First-principles data

With rev-vdW-DF2, we obtain for the band of the O-H stretch of hydrogen-bonded OH bonded to Hf and Si (one mode per cell) at the reacting site before the step O-H* + O-HfI3* → (O)2HfI2* + HI (earlier: HfI4 binds at O-H and loses I as HI) on a-SiO2 (4.1 OH/nm²) (lateral cell size 1.5 nm²) (remark: one small patch, and a learned potential made the glass) a mean length of the stretching bonds of 0.994 Å. Calculations on the band of the Si-N stretch of NH2 bonded to Si (mixed with the motion of the slab's own bonds; 4 modes per cell) at the reacting site after the step Mo(CO)6 → Mo(CO)5* + CO on β-Si3N4(0001) covered with NH2 (6.0 nm⁻²) and NH (6.0 nm⁻²) (lateral cell size 1.5 nm²) with rev-vdW-DF2 (remark: the product may have lower forms) yield a mean length of the stretching bonds of 1.738 Å. Calculations on the band of the Si-H stretch of SiH bonded to three Si (4 modes per cell) at the reacting site before the step Si-H* + Hf(OMe)4 → Si-Hf(OMe)3* + MeOH on Si(100)-(2×1), with one H on each dimer atom (1.2 nm² cell) with PBEsol yield a mean length of the stretching bonds of 1.506 Å.